Calculations on NaCa2SbTe4 in Cm with r2SCAN meta-GGA yield an atomic volume of 32.2 Å³/atom.
With r²SCAN+rVV10, we obtain for Ca4BiTe2I in Cmmm a frequency of the highest optical mode at q = 0 neglecting LO–TO splitting of 222 cm⁻¹.
With r²SCAN+rVV10 with independent particles and HSE06's gap, where absorption reaches 1 per μm, we obtain for NbO(PO4) in P4/n (remark: by direct transitions alone, 0.19 eV above the indirect gap) an E(α = 1 μm⁻¹) of 5.22 eV.
Calculations on indium vanadate in I41/amd with PBEsol, of the electrons alone, at long wavelengths yield a n of 2.209 and a linear birefringence of 0.142.
Calculations on magnesium nickel boride (MgNi2B2) in I4/mmm with r2SCAN meta-GGA yield a net magnetic moment μ of 0.00 μ_B/atom.
Calculations on SbBrF2 in Pmn21 with r²SCAN+rVV10 yield a calculated band gap of 4.17 eV.
Calculations on BaTeO3 in R3m with DFT (PBE) yield a lightest principal electron mass of 0.43 m0, an effective electron mass m_n* in the direction of largest mass of 0.47 m0, a DOS effective mass of electrons m_de of 0.74 m0, a splitting between the lowest and next conduction bands at the conduction band minimum of 0.00 eV, a smallest splitting between the lowest and next conduction bands near the conduction band minimum of 0.00 eV and a smallest principal effective mass of holes of 0.25 m0.
Calculations on Be2GeF6 in C2 with r²SCAN+rVV10 yield a lowest optical phonon frequency of 93 cm⁻¹, a frequency of the highest optical mode at the Γ point (LO–TO splitting included) of 980 cm⁻¹ and a total bandwidth of hyperbolic dispersion of 478 cm⁻¹.
Calculations on InGeS in R-3m with r²SCAN+rVV10 yield an atomic volume of 25.3 Å³/atom.
Calculations on K2BeSiO4 in I-4 with r2SCAN meta-GGA yield a static dielectric constant κ of 8.1.
With r2SCAN meta-GGA, we obtain for rhodium beryllium zinc silicide (Rh3BeZnSi) in P3m1 a ρ_ph(300 K) along the best-conducting direction (r2SCAN) of 3.82 micro-ohm cm, a resistivity ratio of the least conductive to the most conductive direction at the r2SCAN level of 1.76, a Ziman resistivity ρ_e-ph at T = 77 K (r²SCAN) of 0.53 micro-ohm cm, a temperature coefficient of resistivity (TCR) due to electron-phonon scattering at 300 K, calculated with r2SCAN of 0.39 % per K, an electron momentum relaxation time at 300 K (Drude model) of 41.9 fs and a r2SCAN plasma frequency of 5.11 eV.
Calculations on Rb2Na2BaP2 in P21/m with r²SCAN+rVV10 yield a ΔE_f of -0.60 eV/atom.